DFT results

Within r²SCAN, LuNiZn4 (P-6m2) is found to have a 5d-projected electron count per Lu site in the occupied bands of 2.8, a DOS-weighted average of E − E$_{F}$ over occupied Lu 5d states of -2.46 eV, a 4f-projected electron count per Lu site in the occupied bands of 14, a DOS-weighted average of E − E$_{F}$ over occupied Lu 4f states of -5.09 eV, a 3d-projected electron count per Ni site in the occupied bands of 9.0 and a DOS-weighted average of E − E$_{F}$ over occupied Ni 3d states of -1.73 eV.
Ti$_{4}$VP$_{6}$O$_{24}$ (R$\bar{3}$, #148) was studied in r²SCAN+U, where its E$_{form}$ equals -2.8 eV per atom.
Within r²SCAN+rVV10, C14H8Mn2MoN12 (P-1) is found to have an E$_{form}$ of 0.1 eV per atom.
CdAgNaSe$_{2}$ (P3m1, #156) was studied in HSE06, where its computed direct band gap equals 0.78 eV, its computed band gap with SOC equals 0.70 eV and its computed min. direct gap (incl. SOC) equals 0.70 eV.